Calculated properties

alpha-Al2O3 (R-3c), C on O's site next to a vacancy of O, charge +1, spin 1/2, about C1 symmetry, nucleus: Al with 5 O at 1.84 to 2.06 Å and 1 C at 2.08 Å, 2.08 Å from the atom with the most spin by PBEsol on HSE06 geometries => quadrupole coupling eQVzz/h of ²⁷Al -6.03 MHz, net spin on the atom (in its Voronoi cell) 0.043 electrons
w-AlN, aluminum–nitrogen divacancy, charge -1, spin 1/2, about Cs symmetry, nucleus: Al with 3 N at 1.82 to 1.84 Å, 3.37 Å from the atom with the most spin by HSE06 => quadrupole coupling eQVzz/h of ²⁷Al 25.8 MHz, field-gradient asymmetry η 0.14, net spin on the atom (in its Voronoi cell) 0.177 electrons, net s spin on the atom (in its PAW sphere) 0.003 electrons, net p spin on the atom (in its PAW sphere) 0.022 electrons, net d spin on the atom (in its PAW sphere) 0.007 electrons